DFT results

amorphous In-Ga-Zn-O (In:Ga:Zn = 2:3:1), Ga atom (bonded to 4 O; 3.80 Å from the defect) at an O vacancy (charge 0; the missing O was bonded to 2 In and 2 Ga; nearest metals In at 1.9 Å, Ga at 1.9 Å, Ga at 2.4 Å, In at 2.4 Å and In at 3.6 Å)
functional: DFT-r2SCAN
remark: not checked against measurements; a learned potential made the glass; with the core hole its sign may differ
initial-state Ga 1s binding-energy shift (relative to its element's mean in the defect-free film): 0.28 eV
initial-state Ga 1s binding-energy shift (relative to the same atom without the defect): -0.04 eV

amorphous InGaZnO4 (cooled at 270 K/ps), Ga atom (bonded to 4 O; 3.37 Å from the defect) at interstitial H (charge +1; as a hydroxyl; nearest metals Zn at 2.3 Å, Zn at 2.5 Å, Ga at 2.7 Å, Ga at 3.0 Å and In at 3.0 Å)
functional: DFT-r2SCAN
remark: not checked against measurements; a learned potential made the glass; without the cell's charged background, about 0.2 eV higher per unit of positive charge; with the core hole its sign may differ
initial-state Ga 1s binding-energy shift (relative to its element's mean in the defect-free film): -0.49 eV
initial-state Ga 1s binding-energy shift (relative to the same atom without the defect): 0.00 eV

amorphous In-Ga oxide (In:Ga = 2:1), Ga atom (bonded to 5 O; 3.07 Å from the defect) at an O vacancy (charge 0; the missing O was bonded to 2 In and 1 Ga; nearest metals Ga at 1.6 Å, In at 1.9 Å, In at 2.6 Å, Ga at 3.1 Å and In at 3.6 Å)
functional: DFT-r2SCAN
remark: not checked against measurements; a learned potential made the glass; with the core hole its sign may differ
initial-state Ga 1s binding-energy shift (relative to its element's mean in the defect-free film): 0.11 eV
initial-state Ga 1s binding-energy shift (relative to the same atom without the defect): -0.02 eV

amorphous In-Ga-Zn-O (In:Ga:Zn = 3:2:1), Ga atom (bonded to 4 O; 3.96 Å from the defect) at an O vacancy holding one H (charge +1; as H on metal; the missing O was bonded to 1 In, 1 Ga and 2 Zn; nearest metals In at 2.0 Å, Zn at 2.1 Å, Zn at 2.3 Å, Ga at 2.5 Å and In at 3.6 Å)
functional: DFT-r2SCAN
remark: not checked against measurements; a learned potential made the glass; includes a lasting rearrangement of the glass; without the cell's charged background, about 0.2 eV higher per unit of positive charge; with the core hole its sign may differ
initial-state Ga 1s binding-energy shift (relative to its element's mean in the defect-free film): 0.33 eV
initial-state Ga 1s binding-energy shift (relative to the same atom without the defect): 0.11 eV

amorphous Ga-Zn oxide (Ga:Zn = 1:2), Ga atom (bonded to 4 O; 3.89 Å from the defect) at interstitial H (charge +1; as a hydroxyl; nearest metals Zn at 2.4 Å, Zn at 2.5 Å, Ga at 2.6 Å, Zn at 2.7 Å and Ga at 3.4 Å)
functional: DFT-r2SCAN
remark: not checked against measurements; a learned potential made the glass; includes a lasting rearrangement of the glass; without the cell's charged background, about 0.2 eV higher per unit of positive charge; with the core hole its sign may differ
initial-state Ga 1s binding-energy shift (relative to its element's mean in the defect-free film): -0.39 eV
initial-state Ga 1s binding-energy shift (relative to the same atom without the defect): -0.02 eV

amorphous In-Ga-Zn-O (In:Ga:Zn = 2:1:1), Ga atom (bonded to 4 O; to 5 O without the defect; 2.95 Å from the defect) at an O vacancy holding one H (charge +1; as H on metal; the missing O was bonded to 1 In, 2 Ga and 1 Zn; nearest metals Ga at 1.8 Å, Zn at 1.8 Å, In at 2.2 Å, Ga at 2.9 Å and In at 3.7 Å)
functional: DFT-r2SCAN
remark: not checked against measurements; a learned potential made the glass; without the cell's charged background, about 0.2 eV higher per unit of positive charge; with the core hole its sign may differ
initial-state Ga 1s binding-energy shift (relative to its element's mean in the defect-free film): -0.02 eV
initial-state Ga 1s binding-energy shift (relative to the same atom without the defect): -0.33 eV

amorphous In-Ga-Zn oxide (In:Ga:Zn = 2:1:2), Ga atom (bonded to 4 O; 3.56 Å from the defect) at an O vacancy holding one H (charge +1; as H on metal; the missing O was bonded to 1 In, 1 Ga and 1 Zn; nearest metals Ga at 1.9 Å, Zn at 2.2 Å, Zn at 2.7 Å, In at 3.0 Å and Ga at 3.7 Å)
functional: DFT-r2SCAN
remark: not checked against measurements; a learned potential made the glass; without the cell's charged background, about 0.2 eV higher per unit of positive charge; with the core hole its sign may differ
initial-state Ga 1s binding-energy shift (relative to its element's mean in the defect-free film): 0.10 eV
initial-state Ga 1s binding-energy shift (relative to the same atom without the defect): 0.01 eV

In-Ga-O in the amorphous phase (In:Ga at. ratio 3:1), Ga atom (bonded to 5 O; 2.55 Å from the defect) at interstitial H (charge -1; as a hydroxyl; nearest metals In at 2.4 Å, Ga at 2.6 Å, In at 2.6 Å, In at 2.7 Å and In at 2.8 Å)
functional: DFT-r2SCAN
remark: not checked against measurements; a learned potential made the glass; it may ionize in a larger cell; metals trap two of the electrons, and in HSE06 such forms are almost never as stable as charge +1; without the cell's charged background, about 0.2 eV higher per unit of positive charge; with the core hole its sign may differ
initial-state Ga 1s binding-energy shift (relative to its element's mean in the defect-free film): 0.00 eV
initial-state Ga 1s binding-energy shift (relative to the same atom without the defect): 0.09 eV

amorphous In-Ga-Zn-O (In:Ga:Zn = 1:1:4), Ga atom (bonded to 4 O; 3.69 Å from the defect) at an O vacancy (charge 0; the missing O was bonded to 1 In and 2 Zn; nearest metals Zn at 1.6 Å, Zn at 1.7 Å, In at 1.8 Å, Zn at 2.8 Å and In at 3.0 Å)
functional: DFT-r2SCAN
remark: not checked against measurements; a learned potential made the glass; with the core hole its sign may differ
initial-state Ga 1s binding-energy shift (relative to its element's mean in the defect-free film): -0.22 eV
initial-state Ga 1s binding-energy shift (relative to the same atom without the defect): -0.26 eV

Ga-Zn-O in the amorphous phase (Ga:Zn at. ratio 2:1), Ga atom (bonded to 4 O; 3.89 Å from the defect) at an O vacancy holding two H (charge 0; as two H on metals; the missing O was bonded to 2 Ga and 1 Zn; nearest metals Ga at 1.7 Å, Zn at 1.8 Å, Ga at 2.1 Å, Ga at 3.0 Å and Ga at 3.3 Å)
functional: DFT-r2SCAN
remark: not checked against measurements; a learned potential made the glass; with the core hole its sign may differ
initial-state Ga 1s binding-energy shift (relative to its element's mean in the defect-free film): 0.14 eV
initial-state Ga 1s binding-energy shift (relative to the same atom without the defect): -0.25 eV

amorphous Ga-Zn oxide (Ga:Zn = 5:1), Ga atom (bonded to 4 O; 3.70 Å from the defect) at an O vacancy holding one H (charge +1; as H on metal; the missing O was bonded to 3 Ga; nearest metals Ga at 1.8 Å, Ga at 2.3 Å, Ga at 3.1 Å, Zn at 3.1 Å and Ga at 3.5 Å)
functional: DFT-r2SCAN
remark: not checked against measurements; a learned potential made the glass; without the cell's charged background, about 0.2 eV higher per unit of positive charge; with the core hole its sign may differ
initial-state Ga 1s binding-energy shift (relative to its element's mean in the defect-free film): 0.07 eV
initial-state Ga 1s binding-energy shift (relative to the same atom without the defect): 0.04 eV

amorphous In-Ga-Zn-O (In:Ga:Zn = 10:1:1), Ga atom (bonded to 4 O; 2.87 Å from the defect) at interstitial H (charge -1; as H on metal; nearest metals In at 1.9 Å, In at 2.2 Å, Ga at 2.9 Å, Zn at 2.9 Å and In at 3.1 Å)
functional: DFT-r2SCAN
remark: not checked against measurements; a learned potential made the glass; usually not the lowest form at this charge; without the cell's charged background, about 0.2 eV higher per unit of positive charge; with the core hole its sign may differ
initial-state Ga 1s binding-energy shift (relative to its element's mean in the defect-free film): 0.15 eV
initial-state Ga 1s binding-energy shift (relative to the same atom without the defect): 0.11 eV